Computed values

We ran rev-vdW-DF2 on Ni(PF<sub>3</sub>)<sub>4</sub> adsorbed on the mixed nickel/silicon-terminated (111) face of NiSi already covered with 5.2 chlorine atoms per square nanometer (1.54 nm² cell) (remark: the search may have missed a lower arrangement of the layer) and found that its net Bader charge of the adsorbate is -0.05 e, its ΔΦ (after minus before adsorption) is 0.03 eV and its highest-frequency harmonic mode of the adsorbate is 898 cm-1. We ran r2SCAN+rVV10 on HBr adsorbed on the clean Ru(10-10) surface (coverage 1.09 per nm², intact) (remark: at best metastable, as a reacted form is lower in r2SCAN+rVV10) and found that its net Bader charge of the adsorbate is 0.07 e and its change in surface work function due to the adsorbate is -0.64 eV. When SiCl4 adsorbed on Si-terminated MnP-type RhSi(011) (axes b < a < c) precovered with 3.8 PF3 per nm² (1.58 nm² cell) is calculated with rev-vdW-DF2, the net Bader charge of the adsorbate is 0.02 e, the ΔΦ (after minus before adsorption) is -0.10 eV and the highest-frequency harmonic mode of the adsorbate is 592 cm-1. When Al(C<sub>2</sub>H<sub>5</sub>) on the Al-terminated (110) surface of D0₂₃ ZrAl<sub>3</sub> is calculated with rev-vdW-DF2, the net Bader charge of the adsorbate is 0.15 e, the change in work function due to adsorption of one adsorbate per 1.47 nm² is -0.09 eV and the highest-frequency harmonic mode of the adsorbate is 2984 cm-1. We ran rev-vdW-DF2 on HfH(cyclo[CCHCHCHCH])Cp(NH) adsorbed on Hf/N-terminated HfN(100) and found that its net Bader charge of the adsorbate is -1.45 e, its change in work function due to adsorption of one adsorbate per 1.54 nm² is 0.44 eV and its highest-frequency harmonic mode of the adsorbate is 3449 cm-1. When SiHCl<sub>2</sub> on TaSi<sub>2</sub>(10-12) with Si termination and an Ta precoverage of 17.7 per nm² (1.53 nm² cell) is calculated with rev-vdW-DF2 (remark: an adsorbed state may be short-lived; the layer has a lower arrangement that the search missed), the net Bader charge of the adsorbate is -0.92 e, the ΔΦ (after minus before adsorption) is 0.38 eV and the highest-frequency harmonic mode of the adsorbate is 1415 cm-1. When CCHCHCC on η2-CuAl(001), Al/Cu termination, axes chosen so that b < c < a is calculated with rev-vdW-DF2, the net Bader charge of the adsorbate is -2.64 e, the change in work function due to adsorption of one adsorbate per 1.23 nm² is -0.04 eV and the highest-frequency harmonic mode of the adsorbate is 3084 cm-1. When O<sub>2</sub> on Rh(211) with 1.7 preadsorbed MeCp ligands per nm² (1.78 nm² cell) is calculated with rev-vdW-DF2 (remark: the layer rearranges into a lower form than its reference; it may split as it lands), the net Bader charge of the adsorbate is -0.73 e, the ΔΦ (after minus before adsorption) is 0.20 eV and the highest-frequency harmonic mode of the adsorbate is 732 cm-1. When Si2Cl6 adsorbed on Si-terminated CoSi2(111) precovered with 1.8 PF3 per nm² (1.12 nm² cell) is calculated with rev-vdW-DF2, the net Bader charge of the adsorbate is -0.03 e, the ΔΦ (after minus before adsorption) is -0.15 eV and the highest-frequency harmonic mode of the adsorbate is 589 cm-1. We ran r2SCAN+rVV10 on N2 adsorbed on hydroxylated wurtzite ZnO(0001), with 5.6 bridging OH per nm² (coverage 0.92 per nm², intact) (remark: the slab has an unscreened polarization field) and found that its net Bader charge of the adsorbate is -0.03 e and its vacuum level shift upon adsorption is 0.00 eV. When Mo((CH3)3CN)2Cl2 adsorbed on Mo(110) precovered with 6.8 Cl per nm² (1.75 nm² cell) is calculated with rev-vdW-DF2 (remark: a ligand has nearly left the adsorbed molecule), the net Bader charge of the adsorbate is -0.92 e, the ΔΦ (after minus before adsorption) is -0.48 eV and the highest-frequency harmonic mode of the adsorbate is 3062 cm-1. When SiHCl3 adsorbed on Si-terminated Mo3Si(110) precovered with 17.7 Mo per nm² (1.35 nm² cell) is calculated with rev-vdW-DF2 (remark: an adsorbed state may be short-lived; it may split as it lands), the net Bader charge of the adsorbate is -0.18 e, the ΔΦ (after minus before adsorption) is -0.36 eV and the highest-frequency harmonic mode of the adsorbate is 2100 cm-1. We ran rev-vdW-DF2 on Mo((CH3)3CN)(N(CH3)2)2 adsorbed on Si-terminated Mo5Si3(110) and found that its net Bader charge of the adsorbate is -0.84 e, its change in work function due to adsorption of one adsorbate per 1.68 nm² is -1.08 eV and its highest-frequency harmonic mode of the adsorbate is 3107 cm-1. We ran rev-vdW-DF2 on atomic I adsorbed on Al-terminated RuAl(100) precovered with 5.6 I per nm² (1.07 nm² cell) and found that its net Bader charge of the adsorbate is -0.67 e, its ΔΦ (after minus before adsorption) is 0.23 eV and its highest-frequency harmonic mode of the adsorbate is 117 cm-1. We ran rev-vdW-DF2 on SiH<sub>3</sub>SiH<sub>2</sub>SiH<sub>2</sub> adsorbed on the Si-terminated (10-12) face of NbSi<sub>2</sub> after preadsorption of 7.8 CH<sub>3</sub>O species per nm² (1.53 nm² cell) (remark: the surface itself rearranges; the layer rearranges into a higher form than its reference, and a lower one may exist) and found that its net Bader charge of the adsorbate is -0.64 e, its ΔΦ (after minus before adsorption) is 0.32 eV and its highest-frequency harmonic mode of the adsorbate is 2174 cm-1. We ran rev-vdW-DF2 on SiH3CH3 adsorbed on Si-terminated PtSi(011) (axes b < a < c) precovered with 3.8 CH3 per nm² (1.58 nm² cell) and found that its net Bader charge of the adsorbate is -0.02 e, its ΔΦ (after minus before adsorption) is 0.06 eV and its highest-frequency harmonic mode of the adsorbate is 3020 cm-1. When NH<sub>2</sub>NH on Ir(111) at an initial Cp coverage of 1.9 nm⁻² (1.61 nm² cell) is calculated with rev-vdW-DF2 (remark: the layer has a lower arrangement that the search missed), the net Bader charge of the adsorbate is -0.18 e, the ΔΦ (after minus before adsorption) is -0.45 eV and the highest-frequency harmonic mode of the adsorbate is 3351 cm-1. When OC(O)CC(O)O on the (111) surface of platinum is calculated with rev-vdW-DF2, the net Bader charge of the adsorbate is -0.90 e, the change in work function due to adsorption of one adsorbate per 1.29 nm² is 1.10 eV and the highest-frequency harmonic mode of the adsorbate is 1657 cm-1. When NF3 adsorbed on chlorinated rutile TiO2(110), with 2.6 terminal Cl and 2.6 bridging Cl per nm² (coverage 0.87 per nm², intact) is calculated with r2SCAN+rVV10, the net Bader charge of the adsorbate is -0.01 e and the vacuum level shift upon adsorption is -0.27 eV. When CH<sub>3</sub>C(CH<sub>3</sub>)CH<sub>3</sub> adsorbed on the (100) facet of NiAl with Al as the terminating layer is calculated with rev-vdW-DF2, the net Bader charge of the adsorbate is -0.79 e, the change in work function due to adsorption of one adsorbate per 1.0 nm² is -0.18 eV and the highest-frequency harmonic mode of the adsorbate is 2955 cm-1. We ran r2SCAN+rVV10 on octafluorocyclobutane adsorbed on hydroxylated bixbyite Y2O3(111), with 3.1 bridging OH per nm² (coverage 0.52 per nm², intact) and found that its net Bader charge of the adsorbate is -0.07 e and its vacuum level shift upon adsorption is -0.01 eV. We ran rev-vdW-DF2 on SiH<sub>2</sub>CH<sub>3</sub> at Ni-terminated Ni<sub>2</sub>Si(100) (δ phase, b < a < c axis convention) precovered by 7.6 CH<sub>3</sub> per nm² (1.05 nm² cell) (remark: the surface itself rearranges; the layer rearranges into a higher form than its reference, and a lower one may exist; the search may have missed a lower arrangement of the layer) and found that its net Bader charge of the adsorbate is 0.13 e, its ΔΦ (after minus before adsorption) is 0.02 eV and its highest-frequency harmonic mode of the adsorbate is 3078 cm-1. When WF<sub>6</sub> on AlN(0001) with the top Al atoms 75% OH- and 25% H<sub>2</sub>O-covered (coverage 1.00 per nm², intact) is calculated with r2SCAN+rVV10 (remark: the slab has an unscreened polarization field; the surface is metastable, as it has a lower form; a bond of the surface opens), the net Bader charge of the adsorbate is -0.49 e and the vacuum level shift upon adsorption is 1.42 eV. We ran rev-vdW-DF2 on Sc(N(CH3)2) adsorbed on Sc/Si-terminated ScSi(010) (axes c < a < b) and found that its net Bader charge of the adsorbate is -0.07 e, its change in work function due to adsorption of one adsorbate per 1.16 nm² is 0.06 eV and its highest-frequency harmonic mode of the adsorbate is 2970 cm-1. When SiHI<sub>2</sub> adsorbed on (112)-oriented, Si-terminated tetragonal WSi<sub>2</sub> after prior adsorption of 6.4 Br atoms/nm² (1.24 nm² cell) is calculated with rev-vdW-DF2 (remark: the surface itself rearranges; the layer rearranges into a higher form than its reference, and a lower one may exist; the layer has a lower arrangement that the search missed), the net Bader charge of the adsorbate is -0.04 e, the ΔΦ (after minus before adsorption) is -0.13 eV and the highest-frequency harmonic mode of the adsorbate is 2106 cm-1. We ran r2SCAN+rVV10 on CH3COOH on the clean Re(0001) surface (coverage 0.95 per nm², intact) (remark: at best metastable, as a reacted form is lower in r2SCAN+rVV10) and found that its net Bader charge of the adsorbate is -0.08 e and its change in surface work function due to the adsorbate is -0.97 eV. When Si(OEt)4 adsorbed on bare hexagonal La2O3(0001) (coverage 0.83 per nm², intact) is calculated with r2SCAN+rVV10, the net Bader charge of the adsorbate is -0.01 e and the vacuum level shift upon adsorption is -0.14 eV. When CHF3 adsorbed on Si0.5Ge0.5(100), with OH on each dimer's Si and H on its Ge, on alternate sides of the row (coverage 0.82 per nm², intact) is calculated with r2SCAN+rVV10 (remark: one random arrangement of the alloy), the net Bader charge of the adsorbate is -0.03 e and the vacuum level shift upon adsorption is 0.08 eV. We ran rev-vdW-DF2 on SiH3SiH2SiH2 adsorbed on Si-terminated IrSi(011) (axes b < a < c) precovered with 4.4 PF3 per nm² (1.57 nm² cell) and found that its net Bader charge of the adsorbate is 0.81 e, its ΔΦ (after minus before adsorption) is -0.21 eV and its highest-frequency harmonic mode of the adsorbate is 2288 cm-1. When trisilylamine adsorbed on Si(111), with one Cl on each top Si atom (coverage 0.87 per nm², intact) is calculated with r2SCAN+rVV10, the net Bader charge of the adsorbate is 0.02 e and the vacuum level shift upon adsorption is 0.04 eV. When SiHI2 adsorbed on Ru/Si-terminated CsCl-type RuSi(110) precovered with 2.1 tmm per nm² (0.97 nm² cell, tmm: trimethylenemethane) is calculated with rev-vdW-DF2, the net Bader charge of the adsorbate is -0.07 e, the ΔΦ (after minus before adsorption) is 0.32 eV and the highest-frequency harmonic mode of the adsorbate is 2117 cm-1. We ran r2SCAN+rVV10 on SiMe4 adsorbed on amorphous HfO2 with 6.7 F per nm² (coverage 0.84 per nm², intact) (remark: one small patch, and a learned potential made the glass; the surface is metastable, as it has a lower form) and found that its net Bader charge of the adsorbate is 0.04 e and its vacuum level shift upon adsorption is -0.44 eV.